Computed values

| compound | space group | case | functional | remark | formation energy E<sub>f</sub> [eV] |
|---|---|---|---|---|---|
| SrAgIn2Sn | I4mm | neutral Ag interstitial, 25-atom cell, from the pure elements | MS-PBEl | doubtful: it includes the strain energy of another functional's geometry | 1.48 |
| Rh7Al | Fm-3m | neutral Rh vacancy (next to 2 Al and 10 Rh), 32-atom cell, Al-rich | LAK | doubtful: it includes the strain energy of another functional's geometry | 1.14 |
| monoclinic In<sub>4</sub>Ga<sub>3</sub>As<sub>4</sub>Sb<sub>3</sub> | Cm | neutral Sb-site vacancy (V<sub>Sb</sub>) (site 2 of 3), supercell size: 42 atoms, reference: pure elements | PET-MAD-S 1.6+D3(BJ) (machine-learned potential) | - | 1.42 |
| orthorhombic ordered Sn<sub>0.25</sub>Si<sub>0.25</sub>Ge<sub>0.5</sub> | Pmm2 | neutral Sn on the Si site (Sn<sub>Si</sub>) (site 3 of 3), supercell size: 32 atoms, reference: pure elements | DFT (PBEsol) | - | -0.11 |
| Ti10PdSb5 | C2 | neutral C interstitial, 32-atom cell, from the pure elements | DFT (PBEsol) | - | 1.11 |
| rhombohedral Nb<sub>2</sub>Cr<sub>3</sub>Co intermetallic | R-3m | neutral Co on the Nb site (Co<sub>Nb</sub>), supercell size: 24 atoms, reference: pure elements | HSE06 hybrid DFT | doubtful: it includes the strain energy of another functional's geometry | -3.46 |
| tetragonal MnFeNi<sub>14</sub> intermetallic | P4/mmm | neutral Mn on the Ni site (Mn<sub>Ni</sub>) (site 2 of 5), supercell size: 32 atoms, reference: pure elements | r2SCAN+rVV10 | - | -0.91 |
| AlSeO4F | P-1 | neutral Al vacancy (site 1 of 2), 28-atom cell, from the pure elements | HSE06 hybrid DFT | doubtful: it includes the strain energy of another functional's geometry | 16.07 |
| trigonal ordered Ga<sub>0.5</sub>Al<sub>2.5</sub>N<sub>2</sub>P | P3m1 | neutral native Ga interstitial (Ga<sub>i</sub>), supercell size: 36 atoms, reference: pure elements | optB88-vdW | doubtful: it includes the strain energy of another functional's geometry | 3.85 |
| rhombohedral Ga<sub>8</sub>NP<sub>7</sub> | R3 | neutral P on the Ga site (P<sub>Ga</sub>) (site 1 of 4), supercell size: 32 atoms, reference: pure elements | HSE06 hybrid DFT | doubtful: it includes the strain energy of another functional's geometry | 1.76 |
| hexagonal Nb<sub>2</sub>CN | P-6m2 | neutral C-site vacancy (V<sub>C</sub>) (site 2 of 2), supercell size: 48 atoms, reference: pure elements | r2SCAN+SOC | doubtful: it includes the strain energy of another functional's geometry | 0.76 |
| InAlSe2 | R3m | neutral O interstitial, 28-atom cell, from the pure elements | DFT (PBEsol) | - | -2.43 |
| orthorhombic CoTeBr | Pmmn | neutral Br-site vacancy (V<sub>Br</sub>), supercell size: 24 atoms, reference: pure elements | HSE06 hybrid DFT | doubtful: it includes the strain energy of another functional's geometry | 1.17 |
| tetragonal NbW<sub>3</sub> intermetallic | P4<sub>2</sub>/mmc | neutral W on the Nb site (W<sub>Nb</sub>), 32-atom supercell, Nb-rich conditions | PET-MAD-S 1.6 (machine-learned potential) | - | 0.14 |
| tetragonal Rb<sub>5</sub>NaO<sub>2</sub>Te | P4/mmm | neutral Te-site vacancy (V<sub>Te</sub>), supercell size: 36 atoms, reference: pure elements | MACE-MPA-0 (machine-learned potential) | - | 3.09 |
| Ba2Al | I4/mmm | neutral Ba interstitial, 27-atom cell, Al-rich | r2SCAN meta-GGA | - | 1.08 |